Computed values

- ScGeO, (100) film, about 7 Å thick (on the ordered crystal's own axes), with Lu for the outermost Sc: hybrid DFT (HSE06) theoretical electronic band gap 0.00 eV
- Zn2MgSrGe2 (space group P-3m1), (11-20) surface plane, d_slab = 10.7 Å: hybrid DFT (HSE06) theoretical electronic band gap 0.00 eV